Calculated properties

trigonal Cs2AgNpI6 (P-3m1, No. 164) by r2SCAN+rVV10 -> electron mass (in the ab plane) 48 m_e
orthorhombic La3Ir2Ga2 (Pbcm, No. 57) by r2SCAN -> formation energy -0.83 eV/atom
tetragonal Sr2Pd4AgIn3 (P-4m2, No. 115) by r2SCAN -> electrons per atom (filled shells, In 5p) 2.2, band centre from the Fermi level (filled shells, In 5p) -2.45 eV
orthorhombic BaPF (Cmcm, No. 63) by r2SCAN -> shear modulus 26.7 GPa, Young's modulus 68.0 GPa, Poisson ratio 0.27, density 4.62 g/cm³, hydrostatic bulk modulus 49.7 GPa, universal anisotropy index 0.36
RaLa2Cr2O7 (I4/mmm) by r2SCAN+U -> hole mass (in the ab plane) 2.4 m_e, hole mass (along c) 18 m_e
tetragonal La2NiGa4Sn2 (I4/mmm, No. 139) by r2SCAN -> nearest neighbours (Ni–Ga) 2.50 Å, nearest neighbours (Ni–Sn) 2.58 Å, nearest neighbours (La–Ga) 3.26 Å
rhombohedral BaMgPdAl (R3m, No. 160) by r2SCAN -> nearest neighbours (Pd–Al) 2.61 Å, nearest neighbours (Mg–Pd) 2.73 Å, nearest neighbours (Ba–Mg) 3.46 Å
Ag2GeF7 (C2/c) by r2SCAN -> Curie Weiss temperature 365 K
trigonal SrMgAg2Sn2 (P-3m1, No. 164) by r2SCAN -> electrons per atom (filled shells, Ag 4d) 9.8, band centre from the Fermi level (filled shells, Ag 4d) -5.29 eV, electrons per atom (filled shells, Sn 5s) 1.7, band centre from the Fermi level (filled shells, Sn 5s) -7.41 eV, electrons per atom (filled shells, Sn 5p) 3.7, band centre from the Fermi level (filled shells, Sn 5p) -2.22 eV
Fe5B2P (I4/mcm) by r2SCAN -> shear modulus 123 GPa, Young's modulus 308 GPa, Poisson ratio 0.25, density 7.11 g/cm³, hydrostatic bulk modulus 205 GPa, universal anisotropy index 0.11
monoclinic Ba6As2PS (P2_1/c, No. 14) by r2SCAN+rVV10 -> volume 38.4 Å³/atom
monoclinic Hf2ZrCo2Pd2As4 (Pm, No. 6) by r2SCAN -> states at the Fermi level 0.33 per eV per atom